Crystal; Symmetry; Case; Functional; Result
Ag5Cu3; I4mm; (100) surface, 9.9 Å film; DFT-PBEsol; density of states within about 0.2 eV of the Fermi level 0.282 states/eV per atom
Po3Se; Im-3m; -; WC; "density of states within about 0.4 eV of the Fermi level 0.630 states/eV per atom; highest zone-centre vibration of the computed cell 119.7 cm⁻¹; Poisson's ratio (Hill average) 0.416; longitudinal speed of sound in a polycrystal 2.813 km/s; transverse speed of sound in a polycrystal 1.068 km/s; elastic Debye temperature 112.3 K"
NbCo3; Fmmm; -; DFT-r2SCAN; volume 12.1 Å³ per atom
YRh3P; I4mm; neutral interstitial P, vs. pure elements, 25 atoms/cell; MACE-MPA-0 (machine-learned potential); formation energy 0.65 eV
TaNbMoP3; Cm; -; DFT-PBEsol; bulk modulus 216 GPa
Cs4TeSe5; Cm; -; DFT-PBEsol; volume 36.5 Å³ per atom
GaAl5As4Sb2; P2; Be substitutional on Al (site 1 of 3), substituted fraction x = 1/10; DFT-HSE06; substitution energy 1.50 eV
WMoSSe3; Pmm2; Cl substitutional on S, substituted fraction x = 1/8; HSE06+D3(BJ); "calculated gap between filled and empty levels 0.625 eV; net spin moment of the cell 1 μB; largest spin moment on one atom 0.463 μB"